{"formula": "rs-Al₀.₇₅Sc₀.₂₅N with 4.17 cation% Mg and 4.17 cation% Si", "case": "stress-free, one quasi-random Al32Sc12Si2Mg2N48 cell", "xc": "PBEsol", "remark": "the same calculation in r2SCAN+rVV10 missed its lab check", "E − Ewz [meV per formula unit]": 87.9}
{"formula": "cubic zinc-blende GaN with 4.17% of the cations substituted by Dy", "case": "stress-free, one quasi-random Ga46Dy2N48 cell", "xc": "r2SCAN", "remark": "not checked against measurements", "E − Ewz [meV per formula unit]": 20.0}